r2SCAN run on Zr4GeC2As(11-20) (space group P-6m2, no. 187), slab thickness = 6.7 Å finished: work function = 3.22 eV
r²SCAN+SOC run on BaCuZn2 intermetallic (space group R-3m, no. 166), (11-20) surface plane, slab thickness = 6.4 Å finished: work function = 2.78 eV
PBEsol+U run on zirconium oxide (Zr2O), film, in (010) orientation,, approx. thickness 8 Å, Sn instead of the outermost Zr finished: work function = 4.19 eV
HISS run on MoCo3Ni4 intermetallic (space group I4/mmm, no. 139), (1 0 0) surface plane, slab thickness = 5.2 Å finished: work function = 4.11 eV
PBEsol run on AgCuTl2Cl6 (space group I4/mmm), (100) surface, 10.3 Å film finished: work function = 6.42 eV
r2SCAN run on magnesium germanide (Mg3Ge2) (space group P4_32_12, no. 96), (1 0 0) surface plane, slab thickness = 10.6 Å finished: work function = 3.82 eV
r2SCAN run on strontium manganese antimonide (SrMnSb2) (space group P4/nmm, no. 129), (1 0 0) surface plane, slab thickness = 4.4 Å (remark: not the ground state) finished: work function = 3.93 eV
HSE06 run on strontium indium nitride (SrInN), film, in (100) orientation,, thickness: approx. 10 Å, indexing: ordered cell finished: work function = 2.92 eV
HSE06 run on SrAuBi2, (100) film, about 7 Å thick (on the ordered crystal's own axes), with Ba for the outermost Sr finished: work function = 3.13 eV
HSE06 run on Mn3Ga (space group P63/mmc), (10-10) surface, 8.8 Å film (remark: not the ground state; doubtful) finished: work function = 4.62 eV
HSE06 run on Y3Cu4Zn2 intermetallic (space group C2/m, no. 12), (1 1 0) surface plane, slab thickness = 11.6 Å finished: work function = 3.48 eV
HSEsol run on PdAu4Ag4 intermetallic (space group I4/mmm, no. 139), (0 0 1) surface plane, slab thickness = 6.0 Å (remark: doubtful) finished: work function = 4.66 eV
HSE06 run on La2PtSn2 intermetallic (space group C2/m, no. 12), (0 1 0) surface plane, slab thickness = 9.3 Å finished: work function = 3.47 eV
r2SCAN run on Heusler ScPd2In (space group Fm-3m), (110) surface, 4.6 Å film finished: work function = 3.84 eV
PBEsol run on Y3PtZn3Si2 (space group P-62m), (10-10) surface, 17.6 Å film finished: work function = 3.06 eV
LDA run on CaMgCu intermetallic (space group P4/nmm, no. 129), (1 0 0) surface plane, slab thickness = 16.9 Å finished: work function = 3.26 eV
HSE12s run on Ta2NbRu2Cu intermetallic (space group P4mm, no. 99), (1 1 0) surface plane, slab thickness = 4.3 Å finished: work function = 4.46 eV
r2SCAN run on Sc2ZrN3 (space group Immm), (001) surface, 19.1 Å film finished: work function = 2.10 eV
PBEsol run on Sc4PS4(1 1 0) (space group I4/m, no. 87), slab thickness = 5.8 Å finished: work function = 3.76 eV
HSE06 run on BaLaPd2P2 (space group P-3m1), (11-20) surface, 8.4 Å film finished: work function = 3.57 eV
LDA run on cadmium antimonide (CdSb2) (space group P-3m1, no. 164), (0001) surface plane, slab thickness = 21.9 Å finished: work function = 4.99 eV
PBEsol run on iron silicide (Fe5Si) (space group P-3m1, no. 164), (10-10) surface plane, slab thickness = 6.8 Å finished: work function = 4.35 eV
TASK run on tungsten molybdenum aluminum nitride (WMoAl2N4) (space group P3m1, no. 156), (11-20) surface plane, slab thickness = 7.5 Å finished: work function = 3.15 eV
r²SCAN+rVV10 run on MoRu2Ni2 intermetallic (space group I4mm, no. 107), (1 1 0) surface plane, slab thickness = 5.5 Å finished: work function = 4.81 eV